Computed values

At the DFT-r2SCAN level, full-Heusler Ni₂NbSn shows a net spin moment of 0.00 μB per atom.
According to DFT-r2SCAN, a (210) slab of cubic VW (Pm-3m, no. 221) has a surface energy γ of 3.43 J/m^2.
According to DFT-r2SCAN, orthorhombic BeAl₂O₄ (beryllium aluminum oxide) (Pnma, no. 62) has an E_form of -3.24 eV/atom. Experimentally, it has a formation enthalpy of -2300.8 kJ/mol, or -3.4066 eV/atom (chrysoberyl, 298.15 K).
According to DFT-r2SCAN, tetragonal Nb₂WAu (P4/nmm, no. 129) has a calculated E_gap of 0.00 eV.
According to DFT-r2SCAN, a (101) slab of tetragonal Ca₄Mg₅V₆O₂₄ (I4₁22, no. 98) has a surface energy γ of 1.02 J/m^2.
At the the study of a defect in HSE06 (with r2SCAN+rVV10's lattice and size correction) level, S vacancy in GeSeS (C2/c) shows a donor ionisation energy E_C − E_D calculated with HSE06 of 2.47 eV and an E_A − E_VBM of the defect (HSE06) of 2.25 eV.
According to DFT-r2SCAN, Li2IrO3 (P21/m) has an E_form of -1.55 eV/atom.
At the DFT-r2SCAN level, LaNiPdP2 (P4/nmm) shows an E_form of -1.10 eV/atom.
According to DFT-PBEsol, a (001) slab of tetragonal AlSF (P4₂/mmc, no. 131) (remark: may be polar) has a surface energy γ of 2.37 J/m^2.
According to r2SCAN+rVV10, a (0001) slab of rhombohedral TlTbS₂ (R-3m, no. 166) (remark: 4f levels left out) has a VBM depth below vacuum of 4.51 eV.
At the r2SCAN+U+rVV10 level, monoclinic MnV₂F₁₂ (P2₁, no. 4) shows a volume per atom of 12.3 Å³/atom.
At the DFT-r2SCAN level, monoclinic MgHf₁₈N₁₂S₁₅ (Cm, no. 8) shows a bulk elastic modulus of 118 GPa.
At the r2SCAN+rVV10 level, trigonal PbTiI₆ (P-31c, no. 163) shows an elastic shear modulus of 7 GPa and a Young's modulus of 17 GPa.
According to DFT-r2SCAN, a (112) slab of tetragonal Li₂GaAlGe₂ (P-4m2, no. 115) has an adsorption energy of the undissociated NH₃ molecule with the r²SCAN meta-GGA of -0.96 eV.
At the r2SCAN+U level, monoclinic Ac₄Co₃WO₁₂ (P2₁/c, no. 14) shows a volume per atom of 13.4 Å³/atom.
At the r2SCAN+rVV10 level, a (001) slab of tetragonal Rb₂Sr₂Nb₃O₁₀ (I4/mmm, no. 139) shows a work function Φ of 1.66 eV.